Simulation summary

CuTaO3 (space group C2/m), (11-1) surface by r2SCAN+U => γ_surf 0.8 J/m2
ScW2 (space group Fd-3m), spin-orbit: if heavy by the Boltzmann equation for a metal (on r2SCAN's electron-phonon coupling, with PBEsol's spin-orbit correction) => phonon-limited electrical resistivity at 300 K 20.92 micro-ohm cm, phonon-limited resistivity at 300 K along the most conductive direction (r2SCAN, with any spin-orbit correction) 20.92 micro-ohm cm, ρ_max/ρ_min over directions (r2SCAN, SOC-corrected where applicable) 1.00, electron mean free path at 300 K 4.6 nm, Drude relaxation time at 300 K (r2SCAN, with any spin-orbit correction) 9.9 fs, r2SCAN resistivity of a square wire of width 8 nm at 300 K, including any spin-orbit correction 31.8 micro-ohm cm
Pt3Si (space group C2/m), (10-1) face by r2SCAN => E_vac − EF 5.2 eV
β1-trinickel silicide by r2SCAN => r2SCAN resistivity of a square wire of width 8 nm at 300 K 61.6 micro-ohm cm